r2SCAN+D3(BJ)+SOC gives NbIr₅Ga₄ in P4/mmm, #123 an electronic density of states near the Fermi level (within about 0.2 eV) of 0.274 states/eV per atom. PBEsol gives the (001) surface plane of LaNiGe₂ in Pnma, #62 (t_film = 5.2 Å) (remark: doubtful) an electronic density of states near the Fermi level (within about 0.2 eV) of 0.567 states/eV per atom. SOGGA gives the (010) surface plane of LuNi in Pnma, #62 (t_film = 6.0 Å) an electronic density of states near the Fermi level (within about 0.2 eV) of 0.574 states/eV per atom. PBEsol predicts that the (001) surface of TiW2 in I4/mmm (4.7 Å film) has an electronic density of states near the Fermi level (within about 0.2 eV) of 1.054 states/eV per atom. HSE06 predicts that a (101)-oriented slab of PdAuAl₄ (~14 Å thick ({111} of the parent cubic lattice), outermost Al replaced by In) has an electronic density of states near the Fermi level (within about 0.2 eV) of 0.316 states/eV per atom. r2SCAN+SOC gives the (110) surface plane of IrGaGe₂ in Cmcm, #63 (t_film = 10.7 Å) an electronic density of states near the Fermi level (within about 0.2 eV) of 0.256 states/eV per atom. HSE12 gives the (10-10) surface of RuCoCu in P-3m1 (8.9 Å film) an electronic density of states near the Fermi level (within about 0.2 eV) of 0.315 states/eV per atom, a spin polarization P close to the Fermi level of -13.87 % and a max. atomic spin moment ms of 2.357 Bohr magnetons. mBEEF predicts that the (110) surface plane of WSnS₃Se in Imm2, #44 (t_film = 10.2 Å) has an electronic density of states near the Fermi level (within about 0.2 eV) of 0.351 states/eV per atom. r²SCAN gives the (11-20) surface of Hf4SnC2Se in P-6m2 (6.7 Å film) an electronic density of states near the Fermi level (within about 0.2 eV) of 0.508 states/eV per atom. mBEEF predicts that the (100) surface plane of Hf₂NiSi₂ in P4/mbm, #127 (t_film = 12.3 Å) has an electronic density of states near the Fermi level (within about 0.2 eV) of 0.405 states/eV per atom. HISS gives the (110) surface of ScTa4Fe5 in P4/mmm (6.4 Å film) an electronic density of states near the Fermi level (within about 0.2 eV) of 0.323 states/eV per atom, a spin polarization P close to the Fermi level of 27.35 % and a max. atomic spin moment ms of 2.630 Bohr magnetons. HISS gives Bi₂CuO₄ (copper bismuthate) in I4/mmm, #139 an electronic density of states near the Fermi level (within about 0.2 eV) of 0.081 states/eV per atom. PBEsol+SOC predicts that CoPt₃Ni₂ in C2/m, #12 has an electronic density of states near the Fermi level (within about 0.2 eV) of 1.367 states/eV per atom, a max. atomic spin moment ms of 1.834 Bohr magnetons and a maximum absolute site-resolved orbital moment m_orb of 0.077 Bohr magnetons. r²SCAN gives the (100) surface of Nb2IrSi2 in P4/mbm (9.2 Å film) an electronic density of states near the Fermi level (within about 0.2 eV) of 0.574 states/eV per atom. r²SCAN predicts that Bi₂AsS in R3̄m, #166 has an electronic density of states near the Fermi level (within about 0.2 eV) of 0.483 states/eV per atom and an average Fermi velocity of 8.518 10⁵ m/s. HSE12s gives the (001) surface plane of Au₅Zn₂Al₂ in C2/m, #12 (t_film = 15.5 Å) an electronic density of states near the Fermi level (within about 0.2 eV) of 0.218 states/eV per atom. HSE06 predicts that ZrIn2Al in I4/mmm has an electronic density of states near the Fermi level (within about 0.2 eV) of 0.276 states/eV per atom and an average Fermi velocity of 7.858 10⁵ m/s. LDA gives Zr3Ni2Si4 in C2/m an electronic density of states near the Fermi level (within about 0.2 eV) of 0.395 states/eV per atom. r2SCAN+rVV10 predicts that the (001) surface plane of Sc₂Ni₆Si in C2/m, #12 (t_film = 10.7 Å) has an electronic density of states near the Fermi level (within about 0.2 eV) of 0.571 states/eV per atom. r²SCAN gives Fe₄Co₃ in R3̄m, #166 an electronic density of states near the Fermi level (within about 0.2 eV) of 0.390 states/eV per atom, a spin polarization P close to the Fermi level of -31.88 % and a max. atomic spin moment ms of 3.016 Bohr magnetons. r²SCAN predicts that the (10-10) surface of HfPtGe in P-62m (5.8 Å film) has an electronic density of states near the Fermi level (within about 0.2 eV) of 0.750 states/eV per atom. r²SCAN gives the (100) surface plane of MoPtNi₂ in I4̄m2, #119 (t_film = 5.4 Å) an electronic density of states near the Fermi level (within about 0.2 eV) of 1.103 states/eV per atom. r²SCAN gives the (112̄0) surface plane of Ti₃Cu₄Al₂ in P3̄m1, #164 (t_film = 8.5 Å) an electronic density of states near the Fermi level (within about 0.2 eV) of 0.470 states/eV per atom, a spin polarization P close to the Fermi level of 4.48 % and a max. atomic spin moment ms of 0.994 Bohr magnetons. PBEsol gives KPtF₆ (potassium hexafluoroplatinate(V)) in R3̄, #148 an electronic density of states near the Fermi level (within about 0.2 eV) of 1.323 states/eV per atom.